Simulation summary

## MgCu2-type ZrFe$_{2}$
r²SCAN results
elastic constant C33: 230 GPa
elastic constant C44: 94.6 GPa
elastic constant C66: 94.6 GPa

## rock-salt SrO (Fm-3m)
r2SCAN+D4 results
elastic constant C33: 188 GPa
elastic constant C44: 55.5 GPa
elastic constant C66: 55.5 GPa
lab value: C44 = 59 GPa (rock salt, single crystal)